Simulation summary

* Na2CaGeCl6 (space group R3): MACE-MPA-0 (machine-learned potential) volume 26.7 Å³ per atom
* NiAs-type ScTe (space group P63/mmc), +2% isotropic strain within the (11-20) plane: HISS electronic DOS in a window of about ±0.2 eV centered on the Fermi energy 0.481 states/eV per atom, mean Fermi speed 4.958 10⁵ m/s, total energy per atom referenced to zero strain 8.041 meV/atom, half-trace of the in-plane stress tensor (compression negative) 2.503 GPa
* Y3CuSe6 (space group P-1): BLYP calculated Eg 0.00 eV
* ordered Ti2Ga0.5In0.5 (space group P-6m2): PET-MAD-S 1.6 (machine-learned potential) bulk modulus K 110 GPa